Simulation summary

Compound & Space group & Case & Functional & Remark & Result \\
\hline
AlScO3 perovskite & No. 62 & substitutional Mn on the Al site, 1 in 8 & HSE06 & - & calculated largest gap near EF 3.222 eV; calculated energy separation between the highest filled and lowest empty states 3.222 eV; net μ_spin per cell 4 μB; largest atomic spin magnetic moment 3.428 μB \\
BaTa2O6 & C2/m & - & MACE-MPA-0 (machine-learned potential) & - & lowest optical phonon frequency at Γ (imaginary shown as negative) 76.12 cm^-1 \\
CuTiHf & No. 129 & (001) slab, 10.6 Å film & HSE06 & - & calculated band-gap energy 0.0 eV \\
Au2MgCaBa & No. 119 & neutral vacancy on the Ca sublattice, 25-atom cell, from the pure elements & LDA & doubtful: it includes the strain energy of another functional's geometry & energy of formation 2.2 eV \\
AlLa2Mg & No. 123 & (110) slab, 8.0 Å film & LDA & doubtful: it includes the strain energy of another functional's geometry & surface formation energy 0.9 J m-2 \\
CuRb4Si2O7 & No. 2 & substitutional S on the O site (site 3 of 4), 1 in 14 & SevenNet-0+D3(BJ) (machine-learned potential) & - & substitution energy E_sub 2.5 eV \\
SnGaMg4 & No. 123 & (101) slab, 15.2 Å film & PBEsol & doubtful & DOS within ~0.2 eV of EF 0.380 states/eV per atom \\
Sn2PbSSe2 & No. 139 & neutral vacancy on the Se sublattice, 30-atom cell & B3LYP+SOC & doubtful: the cells may differ in a second way, such as a distortion that only some of them made, so their differences needn't come from the stated change & calculated largest gap near EF 0.351 eV; calculated energy separation between the highest filled and lowest empty states 0.351 eV \\
TiCo6Si4 & No. 187 & - & r2SCAN & - & lattice parameter a 6.454 angstrom; cell parameter along the c axis 3.471 angstrom; mass density 6.814 g/cc; mean nearest-neighbour (NN) spacing 2.274 angstrom; average distance between Ti and its 12 nearest neighbours 2.810 angstrom \\
MoCaO4 & No. 141 & (110) slab, 7.8 Å film & PBEsol & - & IP 7.7 eV \\
1T-TiTe2 & - & substitutional Cl on the Te site, 1 in 18 & r2SCAN+D3(BJ) & - & substitution energy E_sub -1.2 eV \\
InAl3Pt4Ta4 & No. 215 & - & HSE06 & - & cell volume per atom 19 Å3/atom \\
TaTi2Ge2 & No. 127 & neutral vacancy on the Ta sublattice, 30-atom cell & LAK & - & DOS within ~0.4 eV of EF 0.529 states/eV per atom \\
Hg2CuBS4 & No. 82 & - & HSE06 & - & calculated band-gap energy 1.3 eV \\
Sn2YMg & No. 139 & neutral antisite Mg on the Sn sublattice, 36-atom cell, from the pure elements & SevenNet-0 (machine-learned potential) & doubtful: it relaxed to a cell whose proportions differ from the given one's by over 8% & energy of formation 0.4 eV \\
GaAuCa2 & No. 38 & - & PBEsol+D3 & doubtful: it includes the strain energy of another functional's geometry & enthalpy of formation -0.6 eV atom⁻¹ \\
ZnRuZr2 & No. 123 & substitutional Os on the Ru site, 1 in 8 & r2SCAN & - & DOS within ~0.4 eV of EF 0.479 states/eV per atom \\
Al5PSb4 & R3m & (11-20) surface, 4.3 Å film & HISS & - & IP 6.0 eV \\
AlZn2AgSe4 & No. 121 & (100) slab, 11.5 Å film & HSE06 & - & calculated Eg^dir 2.098 eV \\
Zn3CdMg4O8 & No. 156 & substitutional Fe on the Zn site (site 2 of 3), 1 in 12 & LDA & doubtful: the moment doesn't fit the electron count, so bands are partly filled on this k-mesh & net μ_spin per cell 4.176 μB; largest atomic spin magnetic moment 3.587 μB \\
KCO2H & No. 63 & (100) slab, 8.8 Å film & HSE06 & - & calculated band-gap energy 6.3 eV \\
IrTiGe & No. 190 & substitutional Pb on the Ge site, 1 in 12 & r2SCAN & - & lattice parameter a 6.919 angstrom; cell parameter along the c axis 6.818 angstrom; avg. dopant–NN distance (4 neighbors) 2.724 angstrom; ΔV_atom/V_atom 1.468 % \\
SnBeSb2 & No. 122 & (110) slab, 14.9 Å film & HSE06 & - & IP 4.9 eV \\
MoTi & No. 59 & neutral vacancy on the Ti sublattice (next to 8 Mo and 6 Ti), 32-atom cell, Ti-rich & r2SCAN & - & energy of formation 4.1 eV \\